Simulation summary

IrPt(001) surface [No. 141], 11.6-Å-thick slab by optPBE-vdW → E<sub>vac</sub> − E<sub>F</sub> 5.8 eV
CaPd<sub>4</sub>Ge<sub>2</sub>(001) surface [No. 136], 5.8-Å-thick slab by HSE → E<sub>vac</sub> − E<sub>F</sub> 4.1 eV